When MgFeScO4 (space group R3m) is calculated with r²SCAN+U, the largest atomic magnetic moment is 3.81 μB, the volume magnetization μ_0M is 0.00 T and the energy of the lowest non-ferromagnetic order relative to the ferromagnetic state is -209 meV per magnetic atom.
When ZnAlGeN3 (space group C2221) is calculated with r2SCAN, the magnetization M is 0.00 μ_B/atom.
When MgPd3O6 (space group Cmmm) (wavelength: 193) is calculated with HSE06 with independent particles, at long wavelengths, the static refractive index (HSE06, independent-particle approximation) is 2.85 and the Δn(ω→0) (IPA on HSE06 bands) is 0.206.
We ran r2SCAN on La2Bi2Ti2O3 (space group I4/mmm) and found that its largest atomic magnetic moment is 0.55 μB, its volume magnetization μ_0M is 0.00 T, its absolute value of the spin polarization at E_F is 0.00 % and its energy of the lowest non-ferromagnetic order relative to the ferromagnetic state is -37 meV per magnetic atom.
When Na2MgSn (space group P63/mmc) is calculated with r²SCAN+rVV10, the magnetization M is 0.00 μ_B/atom.
We ran r2SCAN on BaAu (space group Cmcm) and found that its magnetization M is 0.00 μ_B/atom.
We ran r2SCAN on TaVMn2 (110) (space group Fm-3m) (ISPIN = 1) and found that its work function is 4.75 eV.
When Ca2TaNbO4F2 (space group Pm) is calculated with r2SCAN, the atomic volume is 12.8 Å^3/atom.